Computed values

According to HISS, a Ge dangling bond bonded to two Si atoms and one Ge atom near the interface between SiO2 and fully relaxed Si0.5Ge0.5(001) (0.5 Å into the Si0.5Ge0.5 from interface 2, total charge 0, reaction: Ge• + H2 → Ge-H + H) (remark: one path at one site in one model; the same calculation in HSE06 missed its lab check) has a reaction energy ΔEr with non-interacting reactants and non-interacting products of 1.28 eV.